| Crystal | Space group | Case | Functional | Remark | Result |
|---|---|---|---|---|---|
| tin monocarbide | P2$_{1}$/m, monoclinic | at a pressure of 2.5 GPa | GGA-PBEsol | - | calculated band gap 0.0 eV |
| SnMg$_{2}$F$_{6}$ | P-62m, hexagonal | - | GGA-PBEsol | - | hole effective mass m$_{h}$* harmonically averaged over directions 2.877 m_e |
| V$_{4}$Se$_{7}$S | P3m1, trigonal | opposite spins on successive (0001) layers | MS-PBEl | doubtful: it includes the strain energy of another functional's geometry | energy relative to the ferromagnetically initialized configuration -1.28 meV per V atom |
| Cr$_{4}$AgZnO$_{8}$ | F-43m, cubic | - | r²SCAN | - | ΔH$_{f}$ -2.0 eV atom⁻¹ |
| Ta$_{5}$WMn$_{4}$ | P4/mmm, tetragonal | at a pressure of 3 GPa | rev-vdW-DF2 | - | mean density of states in a window of roughly ±0.2 eV centred on E$_{F}$ 0.517 states/eV per atom |
| Mn2CrSi | I4/mmm | - | r²SCAN | doubtful: it relaxed to a cell whose proportions differ from the given one's by over 8% | lowest optical-branch frequency at the BZ center (negative for an imaginary mode) 185.2 cm⁻¹ |
| Sr6AsP2At3 | C2/m | C2/m order with 67% unlike pairs | HSE06 | - | calculated band gap 2.3 eV |
| PbSrPBr | R3m, rhombohedral | - | SCAN | doubtful: it includes the strain energy of another functional's geometry | ΔH$_{f}$ -1.3 eV atom⁻¹ |
| AlCo3 | Pm-3m | - | HLE17 | - | calculated band gap 0.0 eV |
| VCo$_{5}$Cu$_{2}$ | I4/mmm, tetragonal | - | WC | doubtful | mean density of states in a window of roughly ±0.2 eV centred on E$_{F}$ 1.295 states/eV per atom; spin polarisation of the electronic states near the Fermi level -53.21 %; maximum local spin moment 1.140 Bohr magnetons |
| PbGe$_{4}$S$_{2}$Te$_{3}$ | Cm, monoclinic | - | SevenNet-l3i5 (machine-learned potential) | without LO-TO splitting | highest phonon wavenumber at q = 0 (without LO–TO splitting) 249 cm⁻¹ |
| MgS | P63mc | - | LDA | - | CBM effective mass 0.23 m_e |